Computed values

CoIn2Na3O6 (C2/m), N_O (6-fold site), 16.7% N by DFT-HSE06 → calculated energy gap between occupied and unoccupied states 1.553 eV, total magnetic moment per cell 1 μB, highest spin magnetic moment among all atomic sites 0.478 μB
(110) HfO4Sn surface (I41md), 9.7 Å film by revTPSS → CBM depth below vacuum 5.22 eV
Li (Im-3m) by DFT (LDA) → density of states within about 0.4 eV of the Fermi energy 0.495 states/eV per atom
AuCuSn2 (P-3m1) by DFT-PBE → E_f -0.12 eV atom⁻¹
CoGe, (100) film, about 11 Å thick, with Pt for the outermost Co by DFT-PBE → density of states within about 0.2 eV of the Fermi energy 0.533 states/eV per atom
As4CaNi4Sr (C2/m) by WC → calculated band-gap energy 0.00 eV
Ga2TeSe (R3m) by PBE+D3(BJ) → E_f -0.42 eV atom⁻¹
CrKO2 (C2/m) by DFT-r2SCAN → highest spin magnetic moment among all atomic sites 2.443 μB